First-principles data

1. SrIn2O4 (P21/m): DFT (PBEsol) enthalpy of formation -2.02 eV/atom
2. Pb₄SSeTe₂ (R3̄m), neutral Te-on-Pb antisite defect (next to 3 Se and 3 Te), simulation box of 32 atoms: B1WC theoretical largest eigenvalue gap in the neighborhood of the Fermi level 0.888 eV, theoretical occupied-unoccupied gap 0.888 eV